First-principles data

Compound, Space group, Case, Theory, Strain energy E_s [meV per atom], "Uniaxial stress (+ tensile, − compressive) [GPa]"
Hf₂ZrTiO₈, "P2, No. 3", "+1.6% uniaxial strain along [001], other dimensions held", PBE, 1.984, 3.300